We ran DFT (r2SCAN) on SeTeV in P2/m (remark: doubtful: it includes the strain energy of another functional's geometry) and found that its energy of mixing ΔE_mix (reference states: VTe2 and VSe2, both in space group P-3m1) is -0.539 meV atom⁻¹.